DFT results

Compound & Symmetry & Case & Theory & Work function [eV] \\
\hline
Zr3Si (zirconium silicide) & No. 86 & (2 0 1) face & r2SCAN & 3.46 \\